When tin telluride (SnTe) (Pnma) is calculated with HSE06 (remark: doubtful: it includes the strain energy of another functional's geometry), the energy per atom referenced to the NiAs-type structure is -51.10 meV/atom.
When HfPo (F$\bar{4}$3m) is calculated with WC (remark: doubtful: it includes the strain energy of another functional's geometry), the energy per atom referenced to the NiAs-type structure is 871.7 meV/atom.